{"compound": "wurtzite InN", "space_group": "P63mc", "system": "Cd on In's site", "method": "r²SCAN", "Bader charge of the Cd atom (defect charge -1) [e]": 0.99}
{"compound": "tetragonal HfSiO4 (hafnium orthosilicate)", "space_group": "I41/amd", "system": "cadmium substituting for silicon", "method": "r²SCAN", "remark": "this charge state isn't settled", "Bader charge of the Cd atom (defect charge +3) [e]": 1.28}